compound & symmetry & functional & result \\
\hline
rhombohedral RhPd3Te6 & R3, #146 & DFT (r2SCAN) & mean Bader charge (Pd) -0.13 e; mean Bader charge (Rh) -0.17 e; mean Bader charge (Te) 0.09 e \\
hexagonal Sn2NiTa6 & P-62m, #189 & DFT (r2SCAN) & mean Bader charge (Ta) 0.61 e; mean Bader charge (Ni) -1.51 e; mean Bader charge (Sn) -1.08 e \\
Fr2LiVS4 & Fddd & r2SCAN+rVV10 & mean Bader charge (Fr) 0.84 e; mean Bader charge (Li) 0.87 e; mean Bader charge (V) 1.61 e; mean Bader charge (S) -1.04 e \\
Y3Co3Ni & Cmcm & DFT (r2SCAN) & mean Bader charge (Y) 1.46 e; mean Bader charge (Co) -1.17 e; mean Bader charge (Ni) -0.88 e \\
monoclinic La10As3Se7 & C2/m, #12 & r2SCAN+rVV10 & mean Bader charge (La) 1.58 e; mean Bader charge (As) -1.82 e; mean Bader charge (Se) -1.48 e \\
rhombohedral CuLiF2 & R-3m, #166 & DFT (r2SCAN) & mean Bader charge (Li) 0.92 e; mean Bader charge (Cu) 0.65 e; mean Bader charge (F) -0.78 e \\
triclinic CoMn2P3O12 & P-1, #2 & r2SCAN+U & mean Bader charge (Co) 1.52 e; mean Bader charge (Mn) 2.07 e; mean Bader charge (P) 3.90 e; mean Bader charge (O) -1.45 e \\
tetragonal Sn2Cu2Sm & P4/nmm, #129 & DFT (r2SCAN) & mean Bader charge (Sm) 1.55 e; mean Bader charge (Cu) -0.45 e; mean Bader charge (Sn) -0.33 e \\
tetragonal InZn3Pt4La2 & P-4m2, #115 & DFT (r2SCAN) & mean Bader charge (La) 1.69 e; mean Bader charge (Pt) -1.18 e; mean Bader charge (Zn) 0.29 e; mean Bader charge (In) 0.50 e \\
monoclinic NpPaSr2S6 & P21/c, #14 & r2SCAN+rVV10 & mean Bader charge (Sr) 1.57 e; mean Bader charge (Pa) 2.35 e; mean Bader charge (Np) 1.91 e; mean Bader charge (S) -1.23 e \\
monoclinic Mo4Bi2LiRbO16 & C2/c, #15 & DFT (r2SCAN) & mean Bader charge (Rb) 0.91 e; mean Bader charge (Li) 0.92 e; mean Bader charge (Bi) 2.13 e; mean Bader charge (Mo) 2.74 e; mean Bader charge (O) -1.07 e \\
Ru5Si3 & Pbam & DFT (r2SCAN) & mean Bader charge (Ru) -0.50 e; mean Bader charge (Si) 0.83 e \\
tetragonal AlZnAg2Se4 & I-4, #82 & r2SCAN+rVV10 & mean Bader charge (Ag) 0.37 e; mean Bader charge (Zn) 0.82 e; mean Bader charge (Al) 2.22 e; mean Bader charge (Se) -0.94 e \\
trigonal WInScO6 & P-31c, #163 & DFT (r2SCAN) & mean Bader charge (Sc) 2.10 e; mean Bader charge (In) 2.07 e; mean Bader charge (W) 3.14 e; mean Bader charge (O) -1.22 e \\
cubic AmNaFr2Br6 & Fm-3m, #225 & r2SCAN+rVV10 & mean Bader charge (Fr) 0.88 e; mean Bader charge (Na) 0.87 e; mean Bader charge (Am) 1.87 e; mean Bader charge (Br) -0.75 e \\
rhombohedral Al4PdIrNi2 & R-3m, #166 & DFT (r2SCAN) & mean Bader charge (Ni) -1.05 e; mean Bader charge (Ir) -3.54 e; mean Bader charge (Pd) -2.38 e; mean Bader charge (Al) 2.00 e \\